r²SCAN predicts that Si4Ge3C (space group P-43m) (remark: doubtful: it includes the strain energy of another functional's geometry) has an energy relative to the composition-weighted average of SiGe and SiC in their F-43m forms of 283.9 meV atom⁻¹.
PW91 gives Si2GeC (space group P-4m2) (remark: doubtful: it includes the strain energy of another functional's geometry) an energy relative to the composition-weighted average of SiGe and SiC in their F-43m forms of 430.6 meV atom⁻¹.
vdW-DF-cx gives Si4GeC3 (space group P-43m) (remark: doubtful: it includes the strain energy of another functional's geometry) an energy relative to the composition-weighted average of SiGe and SiC in their F-43m forms of 383.7 meV atom⁻¹.